Simulation summary

Q: What does DFT (LDA) give for a neutral Ga vacancy (site 3 of 4) in Ga4Al2BP7 [R3m] (56-atom cell, from the pure elements) (remark: doubtful: it includes the strain energy of another functional's geometry)?
A: The E_form is 4.25 eV.